Calculated properties

Compound, Symmetry, Method, Second-order elastic constant C44 [GPa], Poisson's ratio νH in the Hill approximation, Polycrystalline longitudinal sound velocity [km s⁻¹], vt (polycrystal) [km s⁻¹], ΘD (elastic) [K]
AcGaF6, R-3m, PET-MAD-S 1.6 (machine-learned potential), 41.13, 0.289, 5.109, 2.785, 396.6